First-principles data

Q: What does r2SCAN give for Ba2In2O5 (Ima2) (-1% uniaxial strain along [010])?
A: The energy relative to the unstrained cell is 0.599 meV/atom and the uniaxial stress, positive in tension is -0.992 GPa.

Task: estimate the GFN1-xTB (tight binding) result for boron nitride (Fmm2, #42) (sheared by +1.5% between the [100] and [010] axes).
Answer: energy relative to the unstrained cell 0.005 meV/atom and shear stress 0.010 GPa

Q: What does MACE-MPA-0 (machine-learned potential) give for Ge$_{2}$SnSiO$_{8}$ (Pmmm, #47) (under uniaxial strain of +2% in the [001] direction)?
A: The energy relative to the unstrained cell is 4.355 meV/atom and the uniaxial stress, positive in tension is 6.744 GPa.

Task: estimate the r2SCAN result for MgTiF6 (P-31c) (+1.5% uniaxial strain along [0001]).
Answer: energy relative to the unstrained cell 0.699 meV/atom and uniaxial stress, positive in tension 1.554 GPa

Q: What does SevenNet-0 (machine-learned potential) give for FeMn$_{2}$As (F-43m, #216) (under uniaxial strain of +1% in the [111] direction)?
A: The energy relative to the unstrained cell is 0.442 meV/atom and the uniaxial stress, positive in tension is 1.198 GPa.

Task: estimate the HSE06 result for BaCa5O6 (C2/m) (+3% biaxial strain in the (001) plane, other dimensions held) (remark: doubtful: two programs disagree under PBEsol).
Answer: energy relative to the unstrained cell 18.86 meV/atom

Q: What does r2SCAN give for In6WO12 (R-3) (+2.4% biaxial strain in the (10-10) plane, other dimensions held) (remark: doubtful: two programs disagree under PBEsol)?
A: The energy relative to the unstrained cell is 15.75 meV/atom.

Task: estimate the r2SCAN result for ScTe2 (Immm) (+1% uniaxial strain along [010]) (remark: doubtful).
Answer: energy relative to the unstrained cell 0.872 meV/atom

Q: What does PET-OMat-S (machine-learned potential) give for manganese tetraboride (Pnnm, #58) (under uniaxial strain of +1.5% in the [100] direction)?
A: The energy relative to the unstrained cell is 2.142 meV/atom and the uniaxial stress, positive in tension is 6.425 GPa.

Q: What does MACE-MPA-0 (machine-learned potential) give for WMo$_{3}$Mg$_{4}$N$_{8}$ (Imm2, #44) (-2% isotropic strain within the (001) plane)?
A: The energy relative to the unstrained cell is 10.38 meV/atom and the mean in-plane stress, positive in tension is -8.422 GPa.

Q: What does non-SCC DFTB (tight binding) give for silica (Ia-3d, #230) (+1.5% isotropic strain within the (111) plane)?
A: The energy relative to the unstrained cell is 3.357 meV/atom and the mean in-plane stress, positive in tension is 2.214 GPa.

Q: What does PET-OMAD-S (machine-learned potential) give for ZnCaO$_{2}$ (Pmmn, #59) (-2.4% isotropic strain within the (001) plane)?
A: The energy relative to the unstrained cell is 11.80 meV/atom and the mean in-plane stress, positive in tension is -6.901 GPa.

Q: What does r²SCAN+D3(BJ) give for CBrN (Pmmn) (-0.8% biaxial strain in the (010) plane)?
A: The energy relative to the unstrained cell is 0.347 meV/atom and the mean in-plane stress, positive in tension is -0.330 GPa.

Q: What does PET-OMAD-S (machine-learned potential) give for GaInPAs (Pmm2, #25) (+1.6% isotropic strain within the (001) plane)?
A: The energy relative to the unstrained cell is 3.337 meV/atom and the mean in-plane stress, positive in tension is 1.360 GPa.

Task: estimate the MACE-MPA-0 (machine-learned potential) result for cubic antiperovskite SnSr$_{3}$O (-2% isotropic strain within the (001) plane).
Answer: energy relative to the unstrained cell 7.187 meV/atom and mean in-plane stress, positive in tension -2.188 GPa

Q: What does CHGNet 0.3.0 (machine-learned potential) give for Pb$_{4}$Mn (Fmmm, #69) (-1% isotropic strain within the (001) plane) (remark: not the ground state)?
A: The energy relative to the unstrained cell is 0.793 meV/atom and the mean in-plane stress, positive in tension is -0.410 GPa.

Task: estimate the SevenNet-0 (machine-learned potential) result for Sn$_{2}$Cu$_{3}$NiCo$_{2}$ (Pm, #6) (+1% [001] uniaxial strain, lateral dimensions fixed).
Answer: energy relative to the unstrained cell 0.736 meV/atom and uniaxial stress, positive in tension 1.707 GPa

Task: estimate the PBEsol result for Pb$_{7}$SSe$_{5}$Te (R3m, #160) (under uniaxial strain of -1.5% in the [0001] direction).
Answer: energy relative to the unstrained cell 0.955 meV/atom and uniaxial stress, positive in tension -0.686 GPa

Task: estimate the SevenNet-0 (machine-learned potential) result for GaTi$_{2}$C (R3m, #160) (under uniaxial strain of +1% in the [1-100] direction).
Answer: energy relative to the unstrained cell 0.788 meV/atom and uniaxial stress, positive in tension 1.828 GPa

Task: estimate the PBEsol result for Al$_{5}$Zn$_{3}$Sr$_{2}$ (P-4m2, #115) (-1.5% isotropic strain within the (110) plane).
Answer: energy relative to the unstrained cell 3.517 meV/atom and mean in-plane stress, positive in tension -1.812 GPa

Task: estimate the PET-OMat-S (machine-learned potential) result for Zn$_{3}$Pt$_{12}$Cr (P4/mmm, #123) (-1% isotropic strain within the (001) plane).
Answer: energy relative to the unstrained cell 1.850 meV/atom and mean in-plane stress, positive in tension -2.083 GPa

Q: What does PBEsol give for dolomite CaMgC2O6 (R-3) (-0.8% uniaxial strain along [11-20])?
A: The energy relative to the unstrained cell is 0.296 meV/atom and the uniaxial stress, positive in tension is -1.118 GPa.

Q: What does r2SCAN give for Al5Sb3Te3 (Pmm2) (+0.5% biaxial strain in the (001) plane)?
A: The energy relative to the unstrained cell is 0.340 meV/atom and the mean in-plane stress, positive in tension is 0.349 GPa.

Q: What does PBEsol give for WCuRbO$_{4}$ (I-4, #82) (-1.5% isotropic strain within the (001) plane)?
A: The energy relative to the unstrained cell is 1.808 meV/atom and the mean in-plane stress, positive in tension is -0.848 GPa.

Task: estimate the GFN1-xTB (tight binding) result for Sn$_{2}$Ge$_{2}$Si$_{3}$ (R3m, #160) (+0.8% isotropic strain within the (0001) plane).
Answer: energy relative to the unstrained cell 1.021 meV/atom and mean in-plane stress, positive in tension 0.803 GPa

Q: What does PET-MAD-S 1.6 (machine-learned potential) give for Nb2BiS6 (C2/m) (-0.5% biaxial strain in the (001) plane)?
A: The energy relative to the unstrained cell is 0.573 meV/atom and the mean in-plane stress, positive in tension is -0.771 GPa.

Task: estimate the PBEsol result for Zn$_{4}$CuAg (C2/m, #12) (-3% isotropic strain within the (100) plane) (remark: doubtful).
Answer: energy relative to the unstrained cell 12.13 meV/atom

Task: estimate the PBEsol result for BaSrAg2Au2Sn2Se8 (P2) (+2% biaxial strain in the (001) plane, other dimensions held).
Answer: energy relative to the unstrained cell 5.029 meV/atom and mean in-plane stress, positive in tension 1.490 GPa

Task: estimate the r2SCAN result for bixbyite In2O3 (Ia-3) (+1.5% biaxial strain in the (111) plane, other dimensions held).
Answer: energy relative to the unstrained cell 6.124 meV/atom and mean in-plane stress, positive in tension 5.259 GPa

Q: What does MACE-MPA-0 (machine-learned potential) give for Ni$_{2}$PtFe$_{2}$Mn (P4mm, #99) (-1% isotropic strain within the (001) plane)?
A: The energy relative to the unstrained cell is 1.224 meV/atom and the mean in-plane stress, positive in tension is -1.579 GPa.

Task: estimate the rev-vdW-DF2 result for MnTiTe$_{4}$ (P-3m1, #164) (-1.5% isotropic strain within the (0001) plane).
Answer: energy relative to the unstrained cell 2.299 meV/atom and mean in-plane stress, positive in tension -1.085 GPa

Q: What does PET-OMAD-S (machine-learned potential) give for β-brass (ZnCu) ((111) biaxial strain, ε$_{∥}$ = +1.5%, ε$_{⊥}$ = 0)?
A: The energy relative to the unstrained cell is 5.038 meV/atom and the mean in-plane stress, positive in tension is 4.200 GPa.